First-principles data

With HISS, we obtain for Sr4Zn3Ga [Pmm2] a V/N of 32.5 Å³/atom.
With PET-OMat-S (machine-learned potential), we obtain for Sn<sub>4</sub>GeSi<sub>7</sub> [P3m1] a V/N of 25.3 Å³/atom.